Computed values

r²SCAN+rVV10 run on InMe3 adsorbed on Si(100)-(2×1), with one OH and one H on each dimer, and every OH on the same side of the row, coverage 0.85 per nm², intact (remark: not checked against measurements) finished: adsorption energy (negative if bound) = -0.91 eV
ωB97M-V//r²SCAN+rVV10 run on WCl5 adsorbed on hydroxylated anatase TiO2(001) with 4.7 × 10¹⁴ terminal OH per cm², non-dissociative adsorption, θ = 0.78 nm⁻² (remark: not checked against measurements; the real surface's reconstruction is left out; a bond of the surface opens) finished: adsorption energy (negative if bound) = -2.21 eV
r²SCAN+rVV10//rev-vdW-DF2 run on cyclo[CH(CH2CH3)CH2CH2CH2CH2] adsorbate on the Si-terminated (111) surface of CoSi2 (remark: the same calculation in rev-vdW-DF2 missed its lab check) finished: adsorption energy (negative if bound) = -0.55 eV, formation energy (against CH4(g) and H2(g)) = 4.72 eV
optB88-vdW//rev-vdW-DF2 run on CH3C(CH3)NH on Si-terminated h-MoSi2(10-11) (remark: the same calculation in rev-vdW-DF2 missed its lab check) finished: adsorption energy (negative if bound) = -1.94 eV, formation energy (against CH4(g), NH3(g) and H2(g)) = 1.14 eV
ωB97M-V//r²SCAN+rVV10 run on adsorbed B2H6 on the clean p(2×2)-reconstructed Si0.5Ge0.5(100) surface with buckled dimers, non-dissociative adsorption, θ = 0.82 nm⁻² (remark: the same calculation in r2SCAN+rVV10 missed its lab check; one random arrangement of the alloy) finished: adsorption energy (negative if bound) = -0.45 eV
optB88-vdW//rev-vdW-DF2 run on Ru(10-15) with adsorbed cyclo-C(CH2CH3)CH2CH2CH2CH2CH (remark: the same calculation in rev-vdW-DF2 missed its lab check) finished: adsorption energy (negative if bound) = -2.06 eV, formation energy (against CH4(g) and H2(g)) = 4.26 eV
rev-vdW-DF2 run on AlHCl2 adsorbed on Al/Ni-terminated NiAl(110) (remark: this method missed its lab check) finished: adsorption energy (negative if bound) = -1.92 eV, formation energy (against Al(s), HCl(g) and H2(g)) = -3.58 eV
optB88-vdW//rev-vdW-DF2 run on CH3CHNCH3 adsorbed on θ-CuAl2(001) with Al termination (remark: the same calculation in rev-vdW-DF2 missed its lab check) finished: adsorption energy (negative if bound) = -2.24 eV, formation energy (against CH4(g), NH3(g) and H2(g)) = 1.17 eV
rev-vdW-DF2 run on H2 adsorbed on Ir(111) precovered with 3.9 C per nm², 1.03 nm² cell (remark: this method missed its lab check on clean surfaces; an adsorbed state may be short-lived; only a state on top of the layer, and a chemisorbed one may have been missed) finished: adsorption energy (negative if bound) = -0.04 eV
r²SCAN+rVV10 run on SiCl4 adsorbate on NH2-modified α-cristobalite SiO2(101) (NH2: 4.9 nm⁻²), non-dissociative adsorption, θ = 0.61 nm⁻² (remark: not checked against measurements; the surface is metastable, as it has a lower form) finished: adsorption energy (negative if bound) = -0.53 eV
RPA+rSE@PBEsol//r²SCAN+rVV10 run on AlMe3 adsorbed on bare hexagonal La2O3(0001), coverage 0.83 per nm², intact (remark: not checked against measurements; counts from the monomer, though the vapour can be largely dimers) finished: adsorption energy (negative if bound) = -2.36 eV
rev-vdW-DF2 run on SiBr2Cl2 adsorbed on Si-terminated Mo5Si3(110) (remark: this method missed its lab check) finished: adsorption energy (negative if bound) = -0.47 eV, formation energy (against HCl(g), SiH4(g), HBr(g) and H2(g)) = -3.53 eV